We ran r2SCAN meta-GGA on BaSrF2Cl2 (Imma) (+0.75% uniaxial strain along [001]) and found that its atomic volume is 21.7 Å^3/atom.
We ran DFT-LDA on orthorhombic ordered Mg$_{0.375}$Zn$_{0.625}$O (No. 38) and found that its atomic volume is 11.5 Å^3/atom.
When LuEu2Rh3Si8 (Immm) is calculated with PBE+U, the atomic volume is 17.0 Å^3/atom.
We ran PET-OMAD-S (machine-learned potential) on rhombohedral SrAl$_{2}$ZrO$_{6}$ (No. 155) (under 4 GPa) and found that its atomic volume is 10.0 Å^3/atom.
We ran DFT (PBE) on trigonal B$_{3}$As$_{2}$Sb (No. 156) (uniaxial [0001] strain of -1.6%) and found that its atomic volume is 15.2 Å^3/atom.
We ran r2SCAN meta-GGA on BaSr2Nb3O9 (P-3m1) and found that its atomic volume is 13.4 Å^3/atom.
We ran PBE+D3(BJ) on orthorhombic CdSnSeTe (No. 25) and found that its atomic volume is 28.2 Å^3/atom.
When Y2Sc2AlInN6 (P2/m) (-4.5% biaxial strain in the (001) plane) is calculated with DFT (PBEsol), the atomic volume is 11.3 Å^3/atom.
When NaLa2FeO6 (R-3) (+2% biaxial strain in the (11-20) plane) is calculated with DFT (PBEsol), the atomic volume is 12.4 Å^3/atom.
When ZnPbO2 (P4mm) (+1.6% uniaxial strain along [110]) is calculated with vdW-DF-cx (remark: doubtful: it relaxed to a cell whose proportions differ from the given one's by over 8%), the atomic volume is 15.0 Å^3/atom.
When rhombohedral CdSiSeTe$_{2}$ (No. 160) (biaxial ε$_{∥}$ = -1.2%, (0001) plane) is calculated with DFT-LDA, the atomic volume is 24.7 Å^3/atom.
We ran DFT (PBEsol) on rhombohedral NiPt (No. 166) and found that its atomic volume is 13.0 Å^3/atom.